Computed values

According to DFT-r2SCAN, TiNb2WC2 (Pm) has a lattice constant a of 4.868 Å, a lattice constant b of 3.070 Å and a lattice constant c of 10.69 Å.
According to DFT-PBEsol, P substituting for Se (site 1 of 2) in a sheet of Ge4SSe2Te (1 in 8) has a lattice constant a of 3.877 Å, a lattice constant b of 8.270 Å, a height between the outermost atoms of 2.939 Å, a mean distance from the doped site to its 3 nearest neighbours of 2.470 Å and a change in area per atom of -1.727 %.
According to DFT-r2SCAN, Ga substituting for V in VPt3 (Pm-3m) (1 in 8) has a lattice constant a of 3.902 Å, a mean distance from the doped site to its 12 nearest neighbours of 2.781 Å and a change in volume per atom of 0.038 %.
According to DFT-r2SCAN, Cl_O in ScAl2CNO (R-3m) (sublattice concentration 1/8) has a lattice constant a of 3.231 Å, a lattice constant c of 45.26 Å, a mean distance from the doped site to its nearest neighbour of 2.403 Å and a change in volume per atom of 2.235 %.
At the DFT-r2SCAN level, Ni_Al in alpha-AgAlO2 (sublattice concentration 1/7) shows a lattice constant a of 2.886 Å, a lattice constant c of 18.36 Å, a mean distance from the doped site to its 6 nearest neighbours of 1.972 Å and a change in volume per atom of 0.410 %.
At the DFT-r2SCAN level, ScZr4TiSi4 (P4/m) shows a lattice constant a of 6.975 Å and a lattice constant c of 3.751 Å.
According to DFT-r2SCAN, Fe6Co5Pt (P-3m1) has a lattice constant a of 4.073 Å and a lattice constant c of 9.980 Å.
At the DFT-r2SCAN level, Cl substituting for P (8-fold site) in WP2 (C2/m) (12.5% Cl) shows a lattice constant a of 8.425 Å, a lattice constant b of 3.241 Å, a lattice constant c of 7.580 Å, a mean distance from the doped site to its 8 nearest neighbours of 2.791 Å and a change in volume per atom of 2.642 %.